Computed values

Q: What does HSE06 on r2SCAN geometries give for an O atom (bonded to 4 In; 2.96 Å from the defect) at interstitial H (charge +1; as a hydroxyl; nearest metals Zn at 2.3 Å, In at 2.6 Å, In at 2.7 Å, In at 2.9 Å and In at 2.9 Å) in amorphous InGaZnO_x (In/Ga/Zn molar ratio 2/1/1) (remark: such values missed their lab check; a learned potential made the glass)?
A: The quadrupole coupling C_Q of ¹⁷O is -2.80 MHz.

Task: estimate the HSE06 result for La-substituted wurtzite GaN (33.3% cation-site substitution) (unstressed, disorder represented by a single Ga32La16N48 quasirandom cell) (remark: not checked against measurements).
Answer: electromechanical coupling kt² 2.6 %

Q: What does r2SCAN+rVV10 give for the reaction O-H* + Sn(OMe)4 → O-Sn(OMe)3* + MeOH (first ligand exchange) on hydroxylated wurtzite ZnO(0001), with 5.6 bridging OH per nm² (1.08 nm² cell) (remark: not checked against measurements; the polar slab has an unscreened field)?
A: The reaction energy (from the separated reactants to the separated products) is -1.97 eV, the reaction energy (from the separated reactants to the separated products, at the best site found) is -2.14 eV, the reaction energy (from the separated reactants to the adsorbed products, before desorption) is -2.71 eV and the desorption energy of the gaseous product is 0.74 eV.

Task: estimate the ωB97M-V//ωB97X-D3(BJ) result for the gas-phase dissociation Hf(OEt)2⁺ → Hf(OEt)⁺ + OEt (remark: not checked against measurements; a structure keeps a stray imaginary mode).
Answer: dissociation energy at 0 K 4.91 eV

Task: estimate the r²SCAN result for an O vacancy (charge +1; the missing O was bonded to 2 In and 1 Ga; nearest metals In at 1.6 Å, In at 2.3 Å, Ga at 2.8 Å, Zn at 3.3 Å and Ga at 3.4 Å) in amorphous InGaZnO_x (In/Ga/Zn molar ratio 1/3/2) (remark: not checked against measurements; a learned potential made the glass; this form is never the stable one in HSE06).
Answer: standard deviation of the whole ESR pattern from In, Ga and H hyperfine splittings 448.1 mT, standard deviation of the whole ESR pattern from In, Ga and H hyperfine splittings (without the nucleus that adds most) 43.9 mT and participation ratio of the spin (as a share of a cell of about 170 atoms) 0.035

Q: What does rev-vdW-DF2 on r2SCAN+rVV10 geometries give for one NO molecule in hydrogenated amorphous silicon nitride (SiN:H) with 20% H (modelled as Si44N62H26) (at one cell's bottleneck, centred 1.28 Å from the nearest atom of the undisturbed glass, closest contact O to H 2.04 Å) (remark: not checked against measurements; the glass is a bond-switching model; the search can miss sites where the gas takes an electron or reacts; for the intact gas, which may also react with the glass; the gas reacts beyond the saddle)?
A: The barrier to permeation (highest point of the easiest path through the glass, relative to the free gas) is 2.57 eV and the barrier to diffusion (highest point of the easiest path through the glass, relative to the lowest site) is 3.05 eV.

Task: estimate the RPBE result for Rh self-diffusion along the coincidence interface of Rh(111) with β-Si3N4(0001) (25:3 coincidence cell, rotation angle 30°, Si3N4 strained by 2% and 2%) (remark: the same calculation in r2SCAN missed its lab check; an idealized interface).
Answer: formation energy of the Rh vacancy 0.61 eV and formation energy of the Rh self-interstitial 1.27 eV

Task: estimate the RPBE on rescaled r2SCAN geometries result for a free-standing 0.76 nm thick (110) film of Cu (space group Fm-3m) (6 atomic layers, 300 K, current along [001]) (remark: not checked against measurements).
Answer: ballistic conductance per width 9.84 G₀/nm, ballistic conductance per cross-sectional area 0.979 ×10¹⁵ S/m², ratio to the bulk's ballistic conductance per area 0.931 and ratio to the bulk's conductivity (at the same constant relaxation time) 0.766

Task: estimate the scalar-relativistic MP2 result for an isolated neutral N–Cd atom pair (lowest-lying state found, measured from the free-atom dissociation limit) (remark: not checked against measurements).
Answer: interaction energy (0.45 Å apart) 945.2 eV, interaction energy (0.5 Å apart) 701.3 eV, interaction energy (0.6 Å apart) 387.4 eV, interaction energy (0.7 Å apart) 220.8 eV, interaction energy (0.8 Å apart) 131.4 eV and interaction energy (0.9 Å apart) 81.08 eV

Q: What does r2SCAN-D4//ωB97X-D3(BJ) give for the gas-phase dissociation ZrCp2Me → ZrCp2 + CH3 (remark: not checked against measurements)?
A: The bond dissociation energy at 0 K is 2.68 eV.

Task: estimate the transition-state theory on optB88-vdW//r2SCAN+rVV10 result for the reaction [C3H7O]* + Ru(EtCp)2 → EtCp* + [C3H7O]Ru(EtCp) (Ru(EtCp)2 = bis(ethylcyclopentadienyl)ruthenium) at a full inhibitor layer of isopropanol (bound by iPrOH → C3H7O* + ½ H2; 3.8 per nm²) on clean Ru(0001) (in-plane cell area 1.57 nm², pressure of the gas 10 Pa) (remark: not checked against measurements; from a constrained structure, not a true saddle; the products lie above the transition state; the top may be a constrained point on the way into the layer; with estimated vibrations).
Answer: log10 of the rate constant of the reaction from the adsorbed state in s⁻¹ (250 °C) -6.5

Task: estimate the r2SCAN with HSE06 band edges result for Br on the N site in GaN (using elemental reference phases for the atomic chemical potentials) (remark: not converged with the cell's size; not checked against measurements).
Answer: formation energy with Fermi level in mid gap 2.78 eV and most stable charge with Fermi level in mid gap 2 e

Q: What does r²SCAN give for a native Si interstitial in tetragonal Mo5Si3 (space group #140) (near-⟨001⟩ Si-Si split interstitial on the Si site)?
A: The relaxation volume (128-site supercell) is 16.3 Å³ and the Bader charge of the interstitial Si atom is 0.14 e.

Task: estimate the PBEsol result for wurtzite-type AlN with calcium substituted on 8.33% and hafnium on 8.33% of the cation sites (unstressed, disorder represented by a single Al40Ca4Hf4N48 quasirandom cell) (remark: the same calculation in r2SCAN+rVV10 missed its lab check).
Answer: optical permittivity perpendicular to c 5.01 and optical permittivity along c 5.29

Q: What does r2SCAN+rVV10 give for the reaction O(g) → O(surface) on initially bare diamond(100), with symmetric dimers (2×1), after adsorbing 1.0 O per nm² (1.01 nm² cell) (remark: this method missed its lab check on metals; r2SCAN+rVV10's magnetism here may be an artefact)?
A: The mean reaction energy (from zero up to this coverage) is -5.10 eV.

Q: What does r²SCAN give for H_i in a-InGaZnO4 (OH species in charge state +1, O–Ga bond length 1.90 Å, O–In bond length 2.17 Å, nonbonded H···O 2.0 Å to the next O) (remark: a learned potential made the glass; this method's wavenumbers just missed their lab check)?
A: The harmonic O-H stretch wavenumber is 3436 cm-1, the O-H bond length is 0.981 Å and the Bader charge of H is 0.61 e.

Task: estimate the one-shot HSE06 on r2SCAN+rVV10 orbitals and geometries result for a free-standing (10-10) film of 8 cation layers cut from α (corundum, R-3c) Al2O3 (indexed on a 4.8 × 4.8 × 13.0 Å cell, bare) (remark: this method missed its lab check; the k-mesh can miss a band edge).
Answer: ionisation energy (from the bulk band edge, mean of both faces) 8.75 eV

Task: estimate the HSE06 (relaxed in HSE06) result for Cl-doped amorphous In-Zn-O (one Cl_O, In:Zn = 1:5) (site: O, original bond lengths: O–Zn 1.98 and 2.01 Å, O–In 2.16 and 2.23 Å) (remark: a learned potential made the glass; not checked against measurements; one site in one model).
Answer: reaction energy of filling the O vacancy (negative if favourable) (from ½Cl2, charge 0 when empty and +1 when filled, Fermi level at the conduction band minimum) -2.32 eV and reaction energy of filling the O vacancy (negative if favourable) (from ½Cl2, charge +2 when empty and +1 when filled, Fermi level at the conduction band minimum) -2.45 eV

Q: What does TASK give for orthorhombic Ga (space group #63) (remark: not checked against measurements; the lattice has imaginary phonons at 295 K in one or more functionals)?
A: The product ρλ of resistivity and mean free path (constant mean free path, along a) is 8.76 ×10⁻¹⁶ Ω m², the product ρλ of resistivity and mean free path (constant mean free path, along b) is 8.51 ×10⁻¹⁶ Ω m², the product ρλ of resistivity and mean free path (constant mean free path, along c) is 5.67 ×10⁻¹⁶ Ω m² and the product ρλ of resistivity and mean free path (constant mean free path, averaged over directions) is 7.35 ×10⁻¹⁶ Ω m².

Task: estimate the RPBE result for the (113)[1-10] symmetric tilt grain boundary in MoSi2 with the C11b structure (remark: not checked against measurements).
Answer: grain boundary energy 1.950 J/m²

Task: estimate the scalar-relativistic ωB97M-V result for an isolated pair of neutral S and Sn atoms (lowest electronic state found, relative to the separate atoms) (remark: not checked against measurements).
Answer: interaction energy (0.25 Å apart) 8462.9 eV, interaction energy (0.3 Å apart) 5650.2 eV, interaction energy (0.35 Å apart) 3889.0 eV, interaction energy (0.4 Å apart) 2728.5 eV, interaction energy (0.45 Å apart) 1972.7 eV and interaction energy (0.5 Å apart) 1466.3 eV

Q: What does ωB97M-V//ωB97X-D3(BJ) give for gaseous Bi(OH)3 (name: trihydroxobismuth) (remark: not checked against measurements)?
A: The vertical ionization energy is 10.55 eV, the adiabatic ionization energy is 9.96 eV, the adiabatic electron affinity is 0.62 eV and the anion vertical detachment energy is 2.31 eV.

Task: estimate the rev-vdW-DF2 result for IrO(chd) adsorbed on Ir(111) (chd: 1,3-cyclohexadiene) (remark: this method missed its lab check).
Answer: formation energy (against Ir(s), CH4(g), H2O(g) and H2(g)) 5.96 eV

Task: estimate the PBEsol result for a random distribution of interstitial oxygen in orthorhombic TiSi2 (space group #70) (6.2 defects per 100 lattice sites) (remark: the interstitials may not be on their most stable site).
Answer: root-mean-square displacement of the atoms from their lattice sites 0.18 Å, largest principal strain against the perfect crystal at equal volume (in any cell, uncertain by up to 2 points) 1.0 %, mean number of Si neighbors of an interstitial 2 and mean number of Ti neighbors of an interstitial 0.3

Q: What does transition-state theory on ωB97M-V//r2SCAN+rVV10 with a CCSD(T) cluster correction give for the reaction Cl* + H* → HCl(g) (recombinative desorption) with one atom from each of two neighbouring top atoms that aren't dimerised (SiH-Cl and SiH-H) on otherwise H-covered Si(001)-2×1 with its in-plane lattice constant strained by −3.0% (2.22 nm² slab cell) (remark: r2SCAN+rVV10 missed its lab check on barriers; a lower path may exist)?
A: The log10 of the rate constant of crossing the barrier in s⁻¹ (400 °C) is -3.7, the log10 of the rate constant of crossing the barrier in s⁻¹ (600 °C) is 0.1, the log10 of the rate constant of crossing the barrier in s⁻¹ (800 °C) is 2.5 and the log10 of the rate constant of crossing the barrier in s⁻¹ (1000 °C) is 4.2.

Task: estimate the HSE06 on r2SCAN+rVV10 geometries result for wurtzite-type GaN with zinc substituted on 12.5% and molybdenum on 4.17% of the cation sites (0 GPa, one Ga40Zn6Mo2N48 quasirandom supercell, lowest of the unconstrained ferroelectric switching paths found, 48 formula units).
Answer: computed band gap (at the transition state) 1.4 eV

Task: estimate the rev-vdW-DF2//r2SCAN+rVV10 result for the reaction O-[C4H12NSi]* + Ta(NMe2)5 → O-Ta(NMe2)4* + [C4H12NSi]NMe2 (Ta(NMe2)5 = pentakis(dimethylamido)tantalum) at a full inhibitor layer of bis(dimethylamino)dimethylsilane (bound by SiMe2(NMe2)2 + H* → SiC4H12N* + C2H7N; 2.1 per nm²) on OH-terminated amorphous SiO2 (4.1 OH nm⁻²) (lateral cell area: 1.45 nm²) (remark: not checked against measurements; one patch of a glass that a learned potential made; the slab has a lower form).
Answer: reaction energy (from the separated reactants to the adsorbed products) 1.47 eV and reaction energy (from the separated reactants to the separated products) 0.35 eV

Task: estimate the ωB97X-D3(BJ) result for gaseous RhCp(cod)⁺ (doublet, cation of: (1,5-cyclooctadiene)(cyclopentadienyl)rhodium).
Answer: Hirshfeld charge on the Rh atom 0.42 e, Hirshfeld charge on the cyclopentadienyl ligand 0.22 e, Hirshfeld charge on the 1,5-cyclooctadiene ligand 0.35 e, Hirshfeld spin population on the Rh atom 0.56, Hirshfeld spin population on the cyclopentadienyl ligand 0.28 and Hirshfeld spin population on the 1,5-cyclooctadiene ligand 0.16

Q: What does r2SCAN+rVV10 give for the reaction OH* + MeSO3H → O3SMe* + H2O (surface group's replacement) on hydroxylated bixbyite In2O3(111) with 3.4×10¹⁴ cm⁻² bridging OH groups (1.78 nm² slab cell) (remark: not checked against measurements)?
A: The reaction energy (from the separated reactants to the separated products, at the best site found) is -1.82 eV.

Q: What does HSE06 give for orthorhombic LiCaSi2 (space group #62) (r2SCAN cell and atomic positions, with c > a > b)?
A: The mean Fermi velocity is 5.08 ×10⁵ m/s.

Q: What does B2GP-PLYP-D3(BJ)//ωB97X-D3(BJ) give for the gas-phase ion-pair dissociation e⁻ + WOI → WO⁺ + I⁻ + e⁻ (remark: not checked against measurements)?
A: The thermochemical threshold energy at 0 K is 8.15 eV.

Q: What does r2SCAN+rVV10 give for single Mg atom on freestanding pristine graphene (at the first-order saddle point of the penetration path)?
A: The distance from the sheet's mid-plane is 0.89 Å, the Bader charge of Mg is 1.66 e, the Hirshfeld moment of Mg is 0.00 μB, the net spin moment is 0 μB, the shortest Mg-C distance is 1.97 Å and the deformation energy of the sheet is 13.33 eV.